## P41212 SiO2(001) on Fm-3m TiN(100)
r²SCAN+rVV10 results
remark: this method missed its lab check
out-of-plane ε∞ of the film: 2.25

## hexagonal BN(0001)/single-layer SnS2 interface
r²SCAN+rVV10 results
remark: this method missed its lab check
out-of-plane ε∞ of the film: 2.73

## CaF2(110)/FeCo(110) interface
r²SCAN+rVV10 results
remark: this method missed its lab check
out-of-plane ε∞ of the film: 2.21

## P42/mnm MgF2(101) on P63/mmc Ru(0001)
r²SCAN+rVV10 results
remark: this method missed its lab check
out-of-plane ε∞ of the film: 1.98

## monoclinic HfZrO4(10-2)/CoSi2(110) interface
r²SCAN+rVV10 results
remark: this method missed its lab check
out-of-plane ε∞ of the film: 4.85

## BaZrO3(100)/WN(10-10) interface
r²SCAN+rVV10 results
remark: this method missed its lab check
out-of-plane ε∞ of the film: 4.51

## cubic La2O3(110)/Mo(110) interface
r²SCAN+rVV10 results
remark: this method missed its lab check
out-of-plane ε∞ of the film: 4.04

## trigonal Si3N4(10-10)/Ta(110) interface
r²SCAN+rVV10 results
remark: this method missed its lab check
out-of-plane ε∞ of the film: 4.07